bare Pt(111) slab, one impact of a neutral 4 eV Xe atom, impact at 45° to the surface normal on a slab at 0 K, incoming line at perpendicular distances of 1.37 and 0.74 Å from two uppermost Pt atoms
functional: r²SCAN molecular dynamics
remark: one trajectory, not a mean
kinetic energy of all atoms neither sputtered nor reflected at the end of the run (448 fs): 0.54 eV
final potential energy gain after 448 fs: 0.66 eV
energy lost to the surrounding solid (modeled as damping) by the end of the simulation at 448 fs: 0.31 eV

bare W(100) slab, one impact of a neutral 25 eV He atom, incident along the normal, on a line that passes 1.27 Å from W at the top and 1.01 Å from W 1.5 Å below the top, slab at 0 K
functional: r²SCAN molecular dynamics
remark: one trajectory, not a mean
kinetic energy of all atoms neither sputtered nor reflected at the end of the run (109 fs): 1.59 eV
final potential energy gain after 109 fs: 1.84 eV
energy lost to the surrounding solid (modeled as damping) by the end of the simulation at 109 fs: 0.21 eV

a-SiO2 (free OH areal density 1.4 nm⁻²), one impact of a neutral 50 eV Ar atom, incident at 75° from the normal, on a line that passes 1.57 Å from O 0.6 Å below the top and 1.87 Å from O 0.4 Å below the top, slab at 0 K
functional: r²SCAN molecular dynamics
remark: one trajectory, not a mean; a learned potential made the glass
kinetic energy of all atoms neither sputtered nor reflected at the end of the run (188 fs): 4.61 eV
final potential energy gain after 188 fs: 3.89 eV
energy lost to the surrounding solid (modeled as damping) by the end of the simulation at 188 fs: 1.97 eV

(0001)-oriented graphite, one impact of a neutral 14 eV Ar atom, impact at 45° to the surface normal on a slab at 0 K, incoming line at perpendicular distances of 1.90 and 1.47 Å from two uppermost C atoms
functional: r²SCAN molecular dynamics
remark: one trajectory, not a mean
kinetic energy of all atoms neither sputtered nor reflected at the end of the run (170 fs): 3.90 eV
final potential energy gain after 170 fs: 2.66 eV
energy lost to the surrounding solid (modeled as damping) by the end of the simulation at 170 fs: 1.26 eV